First-principles data

Q: What does DFT-HSE06 give for the (100) surface of BaRuIrGe2 (I-4m2) (17.1 Å film)?
A: The density of states N(E) averaged over approximately EF ± 0.2 eV is 0.291 states/eV per atom.

Q: What does DFT-PBEsol give for a neutral Ag vacancy (next to 6 Ag, 5 Au and 1 Pt) in PtAu3Ag4 (P-1) (32-atom cell)?
A: The density of states N(E) averaged over approximately EF ± 0.4 eV is 0.341 states/eV per atom.

Q: What does SOGGA give for N substituting for O in LiFeC2O6 (R-3) (1 in 24) (remark: not the ground state; doubtful: it includes the strain energy of another functional's geometry)?
A: The substitution energy E_sub is 3.7 eV.

Q: What does PET-OMat-S+D3(BJ) (machine-learned potential) give for As substituting for S (site 6 of 7) in MgCd2Zn4S7 (Cm) (1 in 14)?
A: The substitution energy E_sub is 2.7 eV.

Q: What does rSCAN give for pyrite-type SiN2 (110) (9.4 Å thick)?
A: The electron affinity χ is 4.8 eV.

Task: estimate the DFT-PBEsol result for a neutral Zn self-interstitial in Ba2AgZn3 (Fmmm) (24-atom supercell).
Answer: density of states N(E) averaged over approximately EF ± 0.4 eV 0.719 states/eV per atom

Q: What does DFT (LDA) give for TaTiMn4Al2 (P4/mmm) (remark: doubtful: it includes the strain energy of another functional's geometry)?
A: The mixing enthalpy with respect to Fm-3m TiMn2Al and Fm-3m TaMn2Al is -1.791 meV atom⁻¹.

Q: What does PET-OMat-S (machine-learned potential) give for MnFe3Co (Cmmm) (remark: without LO-TO splitting)?
A: The highest Γ-point phonon frequency is 308 cm⁻¹.

Task: estimate the DFT-r2SCAN result for the (001) surface of FeAl (Imma) (16.3 Å film).
Answer: spin polarization near the Fermi level -37.77 % and maximum site-projected spin moment 2.772 μB

Task: estimate the DFT-r2SCAN result for Pd8AgTe2 (C2/m).
Answer: density of states N(E) averaged over approximately EF ± 0.4 eV 0.503 states/eV per atom

Q: What does HSE12s give for ZrV2Ga4 (101) (I4/mmm) (8.0 Å thick)?
A: The work function φ is 4.6 eV.

Q: What does DFT-r2SCAN give for ordered Zr1.5Ti0.5Ge (Fmm2)?
A: The theoretical density is 6.759 g cm⁻³, the average nearest-neighbor distance is 2.760 Å, the lattice parameter a is 5.335 Å, the lattice constant b is 9.190 Å, the c lattice constant is 9.357 Å and the avg. distance from Zr to its 15 NNs is 3.199 Å.

Task: estimate the DFT-r2SCAN result for PdAu2Zn6 (100) (C2/m) (16.7 Å thick).
Answer: density of states N(E) averaged over approximately EF ± 0.2 eV 0.284 states/eV per atom

Q: What does BEEF-vdW give for Zr4AgZn (P4/mmm) (remark: doubtful: it includes the strain energy of another functional's geometry)?
A: The E_form is -0.1 eV per atom.

Q: What does DFT-PBEsol give for ZnIn2SeS3 (Cm)?
A: The atomic volume is 24 A^3/atom.

Q: What does DFT-r2SCAN give for ordered Hf2Zr1.5Ti1.5Rh (R-3m)?
A: The E_form is -0.3 eV per atom.

Task: estimate the DFT-PBEsol result for CrFeCoGa (110) (F-43m) (4.0 Å thick).
Answer: average nearest-neighbor distance 2.250 Å, film thickness (nucleus to nucleus) 2.626 Å and shortest nearest-neighbor distance 2.142 Å

Task: estimate the LAK result for Y replacing Sr in SrAg5 (F-43m) (1/4 substitution).
Answer: density of states N(E) averaged over approximately EF ± 0.4 eV 0.431 states/eV per atom

Q: What does EAM (force field) give for FePt4Ni4 (I4/mmm)?
A: The bulk modulus B is 201 GPa.

Task: estimate the DFT-HSE06 result for Pb substituting for In in ZnInAlTe4 (I-4) (1 in 8) (remark: doubtful).
Answer: net magnetic moment of the simulation cell (spin only) 1 μB

Task: estimate the DFT-PBEsol result for Au3InGaSb (P21/m).
Answer: density of states N(E) averaged over approximately EF ± 0.4 eV 0.385 states/eV per atom

Q: What does BEEF-vdW give for Rh replacing Ir in Zr5Ir3 (P63/mcm) (1/12 substitution) (remark: doubtful: it includes the strain energy of another functional's geometry)?
A: The substitution energy E_sub is 0.4 eV.

Task: estimate the DFT-r2SCAN result for V4AuCuC2 (11-20) (P-6m2) (5.8 Å thick).
Answer: density of states N(E) averaged over approximately EF ± 0.2 eV 0.853 states/eV per atom

Task: estimate the SOGGA11 result for ordered TaWS0.5Se3.5 (Pm).
Answer: density of states N(E) averaged over approximately EF ± 0.4 eV 0.458 states/eV per atom

Task: estimate the MACE-MPA-0 (machine-learned potential) result for Cl substituting for Se (site 2 of 4) in Zn7S3Se4 (R3m) (1 in 12).
Answer: substitution energy E_sub 0.1 eV

Task: estimate the PBEsol+DMFT result for Ga replacing Pb in MgRuPb2O6 (C2/m) (1/6 substitution).
Answer: max. long-lived d moment (PM state) 2.203 μB and largest instantaneous d-shell magnetic moment 2.559 μB

Q: What does SCAN+rVV10 give for ordered Ga0.5Al0.5As (11-20) (P-3m1) (11.2 Å thick) (remark: doubtful: it includes the strain energy of another functional's geometry)?
A: The surface energy is 0.6 J/m².

Q: What does DFT-PBEsol give for Ge3Se2Te (010) (P21/m) (6.1 Å thick)?
A: The E_vac − E_VBM is 4.7 eV.

Task: estimate the DFT-HSE06 result for a neutral missing S atom in CaCu3S3 (R-3) (28-atom supercell).
Answer: density of states N(E) averaged over approximately EF ± 0.4 eV 0.339 states/eV per atom

Task: estimate the DFT-r2SCAN result for Cu replacing Zn in Nb4ZnSnC2 (P-6m2) (1/4 substitution).
Answer: density of states N(E) averaged over approximately EF ± 0.4 eV 0.483 states/eV per atom

Task: estimate the DFT-PBEsol result for Cs2BiF6 (10-10) (P-3m1) (11.2 Å thick) (remark: doubtful: the average over energy may be far from the value at the Fermi level itself, and can even change the other way).
Answer: density of states N(E) averaged over approximately EF ± 0.2 eV 0.554 states/eV per atom

Task: estimate the DFT-HSE06 result for NbWMo2 (100) (Immm) (6.3 Å thick).
Answer: density of states N(E) averaged over approximately EF ± 0.2 eV 0.653 states/eV per atom